First-principles data

Calculations on the O interstitial at SiO2/4H-SiC interfaces on the two polar faces (3.1 Å into the amorphous SiO2 from interface 1, the Si face, (0001), of 4H-SiC against SiO2, bonded to 1 O + 1 Si at charge 0, bonded to 2 Si at charge -2) with TASK (remark: one site in one model; a metastable level in HSE06; the same calculation in HSE06 missed its lab check) yield a thermodynamic charge-state transition energy (0/-1) measured from the valence band top of 4H-SiC of 0.64 eV and a thermodynamic charge-state transition energy (-1/-2) measured from the valence band top of 4H-SiC of 0.72 eV.